Simulation summary

formula & symmetry & functional & calculated smallest valence-to-conduction band gap at the same k-point [eV] \\
\hline
Ba3Ca3Bi2SbH3 & R32 & HSE03 & 1.077 \\